Computed values

## clean TiN(100) surface, reaction SiMe(NMe2)3 → C7H20N3Si* + H* (by C-H scission, with the H going to the surface's N; SiMe(NMe2)3 = tris(dimethylamino)(methyl)silane), cell footprint 1.16 nm²
r²SCAN+rVV10 results
length of the new H-N bond in the product: 1.04 angstrom